Computed values

Within r2SCAN+rVV10, tetragonal MnSn4 [I4/mmm, no. 139] is found to have a ratio of the second-greatest to the greatest of the three principal plasma energies of 1, a share of sunlight that a flat surface absorbs of 29 %, a transmittance of daylight through a film 10 nm thick of 19 %, a plasmonic quality −ε1/ε2 at 1550 nm of 1.19, a reflectance at 1550 nm of 86 % and a contrast of the reflectance between polarisations at 1550 nm of 6 points.
CsCl-type ZrZn was studied in DFT (r2SCAN), where its ratio of the second-greatest to the greatest of the three principal plasma energies equals 1, its share of sunlight that a flat surface absorbs equals 45 %, its transmittance of daylight through a film 200 nm thick equals 0.00 %, its plasmonic quality −ε1/ε2 at 555 nm equals 0.01, its reflectance at 555 nm equals 58 % and its contrast of the reflectance between polarisations at 555 nm equals 0 points.
Within DFT (r2SCAN), orthorhombic Sc4BSe3 [Cmmm, no. 65] is found to have a ratio of the second-greatest to the greatest of the three principal plasma energies of 0.94, a share of sunlight that a flat surface absorbs of 63 %, a transmittance of daylight through a film 10 nm thick of 50 %, a plasmonic quality −ε1/ε2 at 633 nm of 0.00, a reflectance at 633 nm of 34 % and a contrast of the reflectance between polarisations at 633 nm of 8 points.
Within r2SCAN+D4, orthorhombic ZrSe5 [Cmcm, no. 63] (remark: only rough, in a semimetal) is found to have a ratio of the second-greatest to the greatest of the three principal plasma energies of 0.61.
Within DFT (r2SCAN), orthorhombic Ti2ZnO [Cmcm, no. 63] is found to have a ratio of the second-greatest to the greatest of the three principal plasma energies of 0.98, a share of sunlight that a flat surface absorbs of 42 %, a transmittance of daylight through a film 10 nm thick of 20 %, a plasmonic quality −ε1/ε2 at 633 nm of 0.00, a reflectance at 633 nm of 53 % and a contrast of the reflectance between polarisations at 633 nm of 8 points.
Within DFT (r2SCAN), tetragonal HfMoN [P4/nmm, no. 129] is found to have a ratio of the second-greatest to the greatest of the three principal plasma energies of 1, a share of sunlight that a flat surface absorbs of 50 %, a transmittance of daylight through a film 200 nm thick of 0.00 %, a plasmonic quality −ε1/ε2 at 555 nm of 0.00, a reflectance at 555 nm of 38 % and a contrast of the reflectance between polarisations at 555 nm of 3 points.
tetragonal Fe5Co4 [I4/mmm, no. 139] was studied in DFT (r2SCAN), where its ratio of the second-greatest to the greatest of the three principal plasma energies equals 0.96, its share of sunlight that a flat surface absorbs equals 36 %, its transmittance of daylight through a film 10 nm thick equals 26 %, its plasmonic quality −ε1/ε2 at 250 nm equals 1.07, its reflectance at 250 nm equals 62 % and its contrast of the reflectance between polarisations at 250 nm equals 1 points.
orthorhombic TmPtGe2 [Immm, no. 71] was studied in DFT (r2SCAN), where its ratio of the second-greatest to the greatest of the three principal plasma energies equals 0.79, its share of sunlight that a flat surface absorbs equals 49 %, its transmittance of daylight through a film 10 nm thick equals 24 %, its plasmonic quality −ε1/ε2 at 633 nm equals 0.00, its reflectance at 633 nm equals 49 % and its contrast of the reflectance between polarisations at 633 nm equals 12 points.
Within r2SCAN+rVV10, rhombohedral In3Se2 [R-3m, no. 166] is found to have a ratio of the second-greatest to the greatest of the three principal plasma energies of 1, a share of sunlight that a flat surface absorbs of 51 %, a transmittance of daylight through a film 10 nm thick of 20 %, a plasmonic quality −ε1/ε2 at 633 nm of 0.00, a reflectance at 633 nm of 43 % and a contrast of the reflectance between polarisations at 633 nm of 6 points.
Pm4HgS2 [P63/mmc] was studied in r2SCAN+rVV10, where its ratio of the second-greatest to the greatest of the three principal plasma energies equals 1, its share of sunlight that a flat surface absorbs equals 47 %, its transmittance of daylight through a film 10 nm thick equals 36 %, its plasmonic quality −ε1/ε2 at 633 nm equals 0.20, its reflectance at 633 nm equals 52 % and its contrast of the reflectance between polarisations at 633 nm equals 5 points.
tetragonal PbSn3 [P-4m2, no. 115] was studied in r2SCAN+rVV10, where its ratio of the second-greatest to the greatest of the three principal plasma energies equals 1, its share of sunlight that a flat surface absorbs equals 53 %, its transmittance of daylight through a film 10 nm thick equals 31 %, its plasmonic quality −ε1/ε2 at 1550 nm equals 0.00, its reflectance at 1550 nm equals 54 % and its contrast of the reflectance between polarisations at 1550 nm equals 1 points.
Within r2SCAN+rVV10, ScNiGe [Pnma] is found to have a ratio of the second-greatest to the greatest of the three principal plasma energies of 0.72, a share of sunlight that a flat surface absorbs of 50 %, a transmittance of daylight through a film 10 nm thick of 30 %, a plasmonic quality −ε1/ε2 at 633 nm of 0.00, a reflectance at 633 nm of 48 % and a contrast of the reflectance between polarisations at 633 nm of 5 points.